First-principles data

Hg₇Se₆Te (space group R3m) (at 1.5 gigapascals) was studied in SevenNet-0+D3(BJ) (machine-learned potential) (remark: without LO-TO splitting), where its highest phonon wavenumber at q = 0 (without LO–TO splitting) equals 180 cm⁻¹. BiAlO₂S (space group P4mm) was studied in r2SCAN meta-GGA, where its frequency of the lowest Γ-point optical mode (negative values denote imaginary frequencies) equals 127.7 cm⁻¹.